compound & space group & case & functional & remark & result \\
\hline
(10$\bar{1}$0)-oriented C14 Mg$_{2}$Y surface & P6$_{3}$/mmc, hexagonal & 5.2 Å thick & GGA-PBEsol & - & mean distance to the nearest neighbour 3.063 Å; distance between the film's outermost nuclei 3.794 Å; shortest distance between two atoms 2.883 Å \\
(100)-oriented AuNa$_{2}$ surface & I4/mcm, tetragonal & 7.4 Å thick & GGA-PBE & - & mean distance to the nearest neighbour 2.938 Å; distance between the film's outermost nuclei 6.373 Å; shortest distance between two atoms 2.842 Å \\
Cd3ZnTe4 & Cm & (010) surface, 4.5 Å film & GGA-PBEsol & - & mean distance to the nearest neighbour 2.646 Å; distance between the film's outermost nuclei 3.277 Å; shortest distance between two atoms 2.554 Å \\
(11$\bar{2}$0)-oriented ordered Na$_{1.5}$Li$_{1.5}$Sb surface & P3m1, trigonal & 5.1 Å thick & GGA-PBE & - & mean distance to the nearest neighbour 2.827 Å; distance between the film's outermost nuclei 3.554 Å; shortest distance between two atoms 2.668 Å \\
(010)-oriented GeNbSiTi surface & Cm, monoclinic & 9.1 Å thick & GGA-PBE & - & mean distance to the nearest neighbour 2.584 Å; distance between the film's outermost nuclei 7.590 Å; shortest distance between two atoms 2.501 Å \\
(11$\bar{2}$0)-oriented WC-type vanadium(III) nitride surface & - & 6.8 Å thick & GGA-PBEsol & - & mean distance to the nearest neighbour 1.968 Å; distance between the film's outermost nuclei 5.215 Å; shortest distance between two atoms 1.887 Å \\
(101)-oriented θ-Al$_{2}$Cu surface & I4/mcm, tetragonal & 5.6 Å thick & GGA-PBEsol & - & mean distance to the nearest neighbour 2.473 Å; distance between the film's outermost nuclei 4.223 Å; shortest distance between two atoms 2.418 Å \\
nickel hexathiohypodiphosphate & C2/m, monoclinic & atomically thin sheet, 2 monolayers & PBE+D3(BJ) & not the ground state & mean distance to the nearest neighbour 2.126 Å; height between the outermost atoms 9.240 Å; mean spacing of the layers 6.192 Å \\